{"compound": "N_2O≡Si• dangling bond with added Br, near the Si4O5N2/Si(001) interface", "system": "depth in a-Si4O5N2 = 4.1 Å, relative to interface 1", "method": "HISS", "remark": "one site in one model; shallow levels aren't counted; a lower structure may be missing", "stable charge across the gap of Si [e]": 0.00}
{"compound": "dangling bond on a Si atom back-bonded to three Si atoms, with Br added, near the interface between HfO2 and Si(001)", "system": "d = 0.6 Å into Si, interface 1: upper Si(001)/HfO2", "method": "HISS", "remark": "one site in one model; shallow levels aren't counted; a lower structure may be missing", "stable charge across the gap of Si [e]": 0.00}
{"compound": "an O vacancy near the interface of SiO2 on Si(001) (model 2)", "system": "5.2 Å into the amorphous SiO2 from interface 1", "method": "r²SCAN", "remark": "one site in one model; shallow levels aren't counted", "stable charge across the gap of Si [e]": 0.00}
{"compound": "oxygen vacancy with added hydrogen near the interface between HfSiO4 and (001) silicon", "system": "0.4 Å deep in a-HfSiO4 from interface 1 (top (001) surface of Si)", "method": "r²SCAN", "remark": "one site in one model; shallow levels aren't counted", "stable charge across the gap of Si [e]": 1}
{"compound": "Si vacancy decorated with 4 H atoms near the interface of Si3N4 on Si(001)", "system": "located in Si, interface 1 at a distance of 3.8 Å", "method": "HSE", "remark": "one site in one model; shallow levels aren't counted", "stable charge across the gap of Si [e]": 0.00}